Simulation summary

crystal, space group, theory, mass density [g/cc], mean NN distance [angstrom], lattice constant a [angstrom], length of lattice vector b [angstrom], unit-cell parameter c [angstrom], average Hf-site bond length (13 nearest neighbors) [angstrom]
HfCoGe, Pnma, r²SCAN, 11.54, 2.488, 6.445, 3.887, 7.126, 2.911